Computed values

According to PET-OMat-S (machine-learned potential), Ta2WSi2C5 [P3m1] (remark: without LO-TO splitting) has a highest optical phonon frequency at Γ of 764 cm-1. At the GGA-PBEsol level, Cu9Hg2Ge [P4/mmm] (remark: without LO-TO splitting) shows a highest optical phonon frequency at Γ of 221 cm-1. At the PET-OMAD-S (machine-learned potential) level, MgHg2Zn3S6 [Cm] (remark: without LO-TO splitting) shows a highest optical phonon frequency at Γ of 367 cm-1. At the PET-OMat-S (machine-learned potential) level, HgMgTe2 [R3m] (remark: without LO-TO splitting) shows a highest optical phonon frequency at Γ of 235 cm-1. At the r²SCAN level, C4H10Cl2N6O4Zn [P2_1/c] (remark: without LO-TO splitting) shows a highest optical phonon frequency at Γ of 3560 cm-1. At the SevenNet-l3i5 (machine-learned potential) level, KScNb2O6 [I-42m] (remark: without LO-TO splitting) shows a highest optical phonon frequency at Γ of 610 cm-1. According to GGA-PBEsol, Cu3AuSn6 [R-3m] (remark: without LO-TO splitting) has a highest optical phonon frequency at Γ of 178 cm-1. According to GGA-PBEsol, YNi2Ga2 [Fddd] (remark: without LO-TO splitting) has a highest optical phonon frequency at Γ of 305 cm-1. According to LDA, C2H6Zn [P2_1/c] (8 GPa) (remark: without LO-TO splitting) has a highest optical phonon frequency at Γ of 3075 cm-1. At the PET-MAD-S 1.6+D3(BJ) (machine-learned potential) level, CH2ClI [Pna2_1] (remark: without LO-TO splitting) shows a highest optical phonon frequency at Γ of 3200 cm-1. At the rVV10 level, C6H10N2O4 [Ibam] (3 GPa) (remark: without LO-TO splitting) shows a highest optical phonon frequency at Γ of 3142 cm-1. According to MACE-MPA-0 (machine-learned potential), Co7In [Fm-3m] (remark: without LO-TO splitting) has a highest optical phonon frequency at Γ of 296 cm-1.